Calculated properties

GAM predicts that neutral antisite Ta on the Hf sublattice (TaHf) in HfTaB4 (P6/mmm, #191) (54-atom supercell, elemental reference states) (remark: doubtful: it includes the strain energy of another functional's geometry) has a defect formation energy of 0.85 eV.
r2SCAN gives a (101) slab of Fe4Pt5Ni (P4/mmm, #123) (10.6 Å thick film) a density of electronic states g(E) within roughly 0.2 eV on either side of the Fermi level of 0.632 states/eV per atom, a degree of spin polarisation around E_F of -51.50 % and a max. atomic spin moment m_s of 3.417 μ_B.
HSE06+D3(BJ) predicts that a sheet of Zr3TiSe2Te6 (P2/m) (2 layers) has a density of electronic states g(E) within roughly 0.2 eV on either side of the Fermi level of 0.130 states/eV per atom.
HISS gives a slab cut parallel to the (10-10) plane of Mg3Y3Zn2Al (thickness ≈ 13 Å, indices referred to the ordered cell) a density of electronic states g(E) within roughly 0.2 eV on either side of the Fermi level of 0.624 states/eV per atom.
r2SCAN gives ZrPtPdIn (F-43m, #216) a density of electronic states g(E) within roughly 0.4 eV on either side of the Fermi level of 0.539 states/eV per atom.
r2SCAN predicts that a (100) slab of Ag2ZnIn (I4/mmm, #139) (8.3 Å thick film) has an electron work function of 4.30 eV.
PBEsol gives ScInAl4N6 (Cm, #8) a ΔE_f of -1.23 eV/atom.
r²SCAN+D3(BJ) gives a (001) slab of TiVGe (P4/nmm, #129) (21.0 Å thick film) an electron work function of 3.30 eV.
HSE06 predicts that a Ca atom occupying a Pt lattice site (CaPt) in PtS (P42/mmc, #131) (site fraction 1/16) has a substitutional energy of -1.94 eV.
MACE-MPA-0 (machine-learned potential) predicts that a (010) slab of Y3Ni2Si2 (Immm, #71) (8.1 Å thick film) has a surface formation energy of 1.40 J m⁻².
r²SCAN+SOC predicts that a neutral Cu vacancy (site 3 of 5) in PtCu5 (Cm) (36-atom cell, Cu-rich) (remark: doubtful: it includes the strain energy of another functional's geometry) has a defect formation energy of 1.13 eV.
r2SCAN predicts that Mn substituting for Fe in FeCo2AlC (P2/m) (1 in 6) has a cell length a of 3.736 Å, a lattice constant b of 3.760 Å, a lattice parameter c of 3.758 Å, a mean dopant–neighbour distance over the 2 closest atoms of 1.874 Å and a change in cell volume per atom of 0.274 %.
MACE-MPA-0 (machine-learned potential) predicts that a Hf atom occupying a Ti lattice site (HfTi) in Ti6Pt7Al16 (Fm-3m, #225) (site fraction 1/6) has a substitutional energy of -0.21 eV.
BEEF-vdW gives a (0001) slab of FeCo4 (R-3m, #166) (12.0 Å thick film) a magnetic moment per atom of 1.92 μ_B/atom.
MACE-MPA-0 (machine-learned potential) predicts that Mn3Pd7 (C2/m, #12) (remark: not the ground state) has a ΔE_f of -0.26 eV/atom.
PBEsol gives the (10-10) surface of Zn3S2Se (P31m) (17.3 Å film) an electron affinity χ of 3.78 eV.